Computed values

Sc$_3$P$_2$(001) (space group Pnma), terminated by Sc over Sc and P and, on the other side, terminated by P over Sc | r2SCAN meta-GGA | mean surface energy: 1.16 J/m² | mean tensile surface stress averaged over directions: 0.9 N/m
γ-Ge3N4 (space group Fd-3m), interstitial N | r2SCAN with HSE06 band edges (remark: further charges may be stable) | transition level above valence band (0/-1): 2.28 eV | transition level below conduction band (0/-1): 1.16 eV
PbI2 (space group R-3m) | HSE06 hybrid DFT | theoretical layer band gap: 3.30 eV
Ba$_6$Bi$_2$Te$_3$O$_{18}$(011) (space group Immm), terminated by Ba over O and 2 O | r2SCAN meta-GGA | empty surface states below conduction bottom: 0.21 eV | tensile surface stress averaged over directions: 1.1 N/m
Y$_2$GeBr$_2$ (space group R-3m) | r2SCAN+rVV10 | volume: 29 Å³/atom
Cr$_x$Mn$_{1-x}$As (x = 0.25) (space group P6$_3$/mmc), randomly substituted solid solution | r2SCAN meta-GGA | mean sizes of spin moments in atomic spheres (Mn): 3.76 μB | mean sizes of spin moments in atomic spheres (Cr): 3.11 μB | mean sizes of spin moments in atomic spheres (As): 0.18 μB
m-hafnium(IV) oxide, substitutional Sn on the Hf site complexed with substitutional Ba on the Hf site | HSE06 hybrid DFT (remark: the host may rearrange around Ba_Hf–Sn_Hf(0)) | net spin moment (charge 0): 0 μB
MgSnP$_2$ (space group I-42d), Mg vacancy, at the allowed chemical potentials that minimize its formation energy | r2SCAN with HSE06 band edges (remark: further charges may be stable) | formation energy with Fermi level at valence band top (charge +1): 1.94 eV | formation energy with Fermi level at valence band top (charge 0): 2.80 eV | formation energy with Fermi level at valence band top (charge -2): 4.78 eV